Calculated properties

When MgZn10Zr (space group Pmmm) is calculated with r²SCAN, the position of the reflectivity dip is 540 nm and the R at the reflectance dip is 57 %. When RuPtGaAl (space group F-43m) is calculated with r²SCAN, the position of the reflectivity dip is 530 nm and the R at the reflectance dip is 43 %. When LaCuGe (space group P63/mmc) is calculated with r²SCAN, the position of the reflectivity dip is 520 nm and the R at the reflectance dip is 39 %. When ScRuRhAl (space group F-43m) is calculated with r²SCAN, the position of the reflectivity dip is 490 nm and the R at the reflectance dip is 32 %. When GaMn3V4 (space group Pmmm) is calculated with r²SCAN, the position of the reflectivity dip is 570 nm and the R at the reflectance dip is 47 %. We ran r²SCAN on S3ScZr (space group P-6c2) and found that its position of the reflectivity dip is 670 nm and its R at the reflectance dip is 18 %. When ScMgNb (space group P4/nmm) is calculated with r²SCAN, the position of the reflectivity dip is 720 nm and the R at the reflectance dip is 60 %. When cupric selenide (CuSe) (space group P6_3mc) is calculated with r²SCAN, the position of the reflectivity dip is 490 nm and the R at the reflectance dip is 15 %. We ran r²SCAN on Ca2AuGa3Al4 (space group P-4m2) and found that its position of the reflectivity dip is 720 nm and its R at the reflectance dip is 51 %. When Ba2IrN (space group I-42d) is calculated with r²SCAN+rVV10, the position of the reflectivity dip is 550 nm and the R at the reflectance dip is 35 %. We ran r²SCAN on Pt2SrZr2 (space group I4/mmm) and found that its position of the reflectivity dip is 660 nm and its R at the reflectance dip is 40 %. When PdRu (space group P4/nmm) is calculated with r²SCAN, the position of the reflectivity dip is 410 nm and the R at the reflectance dip is 73 %. When As4Cu3RhSr2 (space group P-4m2) is calculated with r²SCAN, the position of the reflectivity dip is 460 nm and the R at the reflectance dip is 33 %. We ran r²SCAN on InSr2Zn (space group Fm-3m) and found that its position of the reflectivity dip is 660 nm and its R at the reflectance dip is 55 %. We ran r²SCAN on CuRh2Zr3 (space group Cmmm) and found that its position of the reflectivity dip is 440 nm and its R at the reflectance dip is 33 %. When WCo5 (space group P-62m) is calculated with r²SCAN, the position of the reflectivity dip is 480 nm and the R at the reflectance dip is 58 %. We ran r²SCAN on CaLa3Pt3 (space group R-3) and found that its position of the reflectivity dip is 520 nm and its R at the reflectance dip is 28 %. When MnNi2ZnN (space group P4/mmm) is calculated with r²SCAN, the position of the reflectivity dip is 510 nm and the R at the reflectance dip is 39 %. When Ag2S4SnY (space group P2/m) is calculated with r²SCAN, the position of the reflectivity dip is 490 nm and the R at the reflectance dip is 23 %. When La2P2Pt (space group P6_3/mmc) is calculated with r²SCAN, the position of the reflectivity dip is 390 nm and the R at the reflectance dip is 32 %. We ran r²SCAN on Ir3Mg2Ti (space group Cmmm) and found that its position of the reflectivity dip is 510 nm and its R at the reflectance dip is 48 %. When In2IrMg (space group Cmcm) is calculated with r²SCAN, the position of the reflectivity dip is 440 nm and the R at the reflectance dip is 45 %. When Al2Ca3Cu6 (space group Im-3m) is calculated with r²SCAN, the position of the reflectivity dip is 420 nm and the R at the reflectance dip is 45 %. When Ir2PdZn9 (space group P4/mmm) is calculated with r²SCAN, the position of the reflectivity dip is 420 nm and the R at the reflectance dip is 38 %. When Ba2IrO6Ti (space group Fm-3m) is calculated with r²SCAN, the position of the reflectivity dip is 490 nm and the R at the reflectance dip is 26 %. When La2TaIr4Ge3 (space group P-4m2) is calculated with r²SCAN, the position of the reflectivity dip is 540 nm and the R at the reflectance dip is 41 %. We ran r²SCAN on BiSr3Zn3 (space group P6_3/m) and found that its position of the reflectivity dip is 480 nm and its R at the reflectance dip is 45 %. When In2PtSr (space group Cmcm) is calculated with r²SCAN, the position of the reflectivity dip is 550 nm and the R at the reflectance dip is 48 %. When HfIrMgNi (space group F-43m) is calculated with r²SCAN, the position of the reflectivity dip is 540 nm and the R at the reflectance dip is 34 %. We ran r²SCAN on BrClLa4N2 (space group P-6m2) and found that its position of the reflectivity dip is 440 nm and its R at the reflectance dip is 8 %. When Cu2Y (space group Imma) is calculated with r²SCAN, the position of the reflectivity dip is 470 nm and the R at the reflectance dip is 45 %. When Al6Ni5 (space group Immm) is calculated with r²SCAN, the position of the reflectivity dip is 580 nm and the R at the reflectance dip is 38 %.